Calculated properties

Compound; Symmetry; System; Theory; Remark; Result
Cu6BaAs2; P4/mmm, no. 123; -; r2SCAN meta-GGA; -; net magnetization 0.0 Bohr magnetons per atom
CsCl2F; R3m; -; r2SCAN+rVV10; -; "average surface energy of the equilibrium crystal shape 0.18 J/m2; flatness of the equilibrium crystal shape 1"
La2CoO4; P42/ncm; -; HSE06 hybrid DFT; -; calculated Eg^dir 2.92 eV
Ga3Ti3C5; P63/mmc, no. 194; -; r2SCAN meta-GGA; -; V/N 11 A^3/atom
Bi5SnPt3; P2/m, no. 10; -; r2SCAN meta-GGA; -; V/N 26 A^3/atom
GaNdSi2O7; P21/c, no. 14; -; r2SCAN+rVV10; 4f levels left out; calculated Eg 4.9 eV
nickel metavanadate; C2/c, no. 15; -; r2SCAN+U+rVV10; -; net magnetization 0.2 Bohr magnetons per atom
ordered Sn0.5Ge0.25Si0.25; I-42d, no. 122; interstitial oxygen; r2SCAN meta-GGA; -; "volume change on inserting one O atom 15.4 Å^3; Δμ_tot of the cell upon incorporation of a single O atom 0.00 μB"
BeCu2GeS4; I-42m, no. 121; -; r2SCAN meta-GGA; -; formation energy -0.6 eV/atom
Mg3SeS2; Cc, no. 9; -; DD-r2SCANH with spin-orbit coupling; -; difference between the lowest direct and fundamental band gaps (E_dir − Eg) in DD-r2SCANH 0.00 eV
Mg2Al2Te2S3; P-3m1; -; r2SCAN+rVV10; -; calculated Eg 2.6 eV
Sn3Ca9O2; P-3m1, no. 164; -; r2SCAN meta-GGA; -; "rigidity modulus 43 GPa; E 100 GPa"